[PBEsol] TiZrBa2O6 in Fm-3m, -1.5% uniaxial strain parallel to [111]: minimum optical phonon frequency ω_min at the Γ point (imaginary modes negative) = 99.74 cm⁻¹, orientationally averaged electronic relative permittivity εr,∞ = 5.670, directionally averaged long-wavelength refractive index = 2.381, linear birefringence (e-ray index minus o-ray index) = -0.011